First-principles data

RbNa4CuO2Se (P4/mmm, no. 123)
functional: r²SCAN
electron band mass: 0.67 m_e

Na2YGaS4 (I-4, no. 82)
functional: GGA-PBEsol
remark: doubtful: it relaxed to a cell whose proportions differ from the given one's by over 8%
electron band mass: 0.82 m_e

TiSi4C5 (Imm2)
functional: AK13
electron band mass: 0.48 m_e

Zn6S2Te3Se (P1, no. 1)
functional: HSE
electron band mass: 0.14 m_e

NaLaSe2 (R-3m)
functional: WC
electron band mass: 0.57 m_e

GaIBr (C2/m)
functional: vdW-DF-cx
electron band mass: 0.30 m_e

CaLaNO (R3m, no. 160)
functional: GGA-PBEsol
electron band mass: 0.60 m_e

RbBiTe2 (R-3m, no. 166)
functional: LDA (VWN)
electron band mass: 0.13 m_e